* tetragonal LiIn<sub>2</sub>GaAs<sub>2</sub>Se<sub>2</sub> (No. 115): TASK calculated excess of the least direct gap over the band gap in TASK 0.00 eV
* tetragonal CuAuGaAlTe<sub>4</sub> (No. 82), temperature: 600, bands: hse06, carriers: holes, doping: 19: strained cells' stresses (r²SCAN) longitudinal modulus, as AMSET was given it 87 GPa